DFT results

* MgNb3S6 [P6_3/mcm]: r²SCAN+rVV10 net magnetization 0.00 Bohr magnetons per atom
* Y2PtGeH [Amm2]: r²SCAN net magnetization 0.00 Bohr magnetons per atom
* Rb2Ir3O8 [C2/m]: r²SCAN net magnetization 0.00 Bohr magnetons per atom
* Co4Ni5Ge [Cmmm]: r²SCAN (remark: the magnetic order is undecided) net magnetization 0.97 Bohr magnetons per atom
* Ti8Ta24CuHg7 [P4mm]: r²SCAN net magnetization 0.00 Bohr magnetons per atom
* SrTh13RuS13 [Cmcm]: r²SCAN+rVV10 net magnetization 0.00 Bohr magnetons per atom
* Sr3Ta2O8 [Pc]: HSE06 net magnetization 0.00 Bohr magnetons per atom
* SrLaAlTiO6 [R3]: r²SCAN+U net magnetization 0.00 Bohr magnetons per atom